Calculated properties

At the harmonic transition-state theory on rev-vdW-DF2 level, the reaction SiH3Cl* → SiH3* + Cl* on Si-terminated tetragonal MoSi2(112) precovered with 16.9 F per nm² (1.24 nm² cell) (remark: this method missed its lab check on clean surfaces' barriers; the surface itself rearranges; the layer has a lower arrangement that the search missed; may include a further rebuilding of the surface) shows a log₁₀ of the forward rate constant k$_{f}$ (s⁻¹) at 200 °C of -19.5, a log₁₀ of the forward rate constant k$_{f}$ (s⁻¹) at 300 °C of -14.1 and a log₁₀ of the forward rate constant k$_{f}$ (s⁻¹) at 400 °C of -10.4.
At the RPBE ΔSCF on r²SCAN+rVV10 geometries level, a C atom (in C10H10La; bonded to H, 2 C and La; one of 10 alike) of reacted LaCp3 (split into C10H10La (on Cu) and C5H5 (on Cu)) on pristine copper (111) substrate (surface coverage 1.14 nm⁻²) (remark: not checked against measurements; other products may be lower; a charge-transfer final state, so the main line may lie higher) shows a core-level C 1s binding-energy shift (relative to C bonded to H, 2 C and La in gaseous LaCp3, after adding the adsorbate-free surface's work function) of -0.33 eV.